formula & system & functional & d_Sb-Si (new bond, final state) [angstrom] \\
\hline
Si(100)-(2×1), with one H on each dimer atom & reaction Si-H* + SbCl3 → Si-SbCl2* + HCl (ligand exchange on a hydrogen-ended surface), 1.18 nm² cell & r2SCAN+rVV10 & 2.63 \\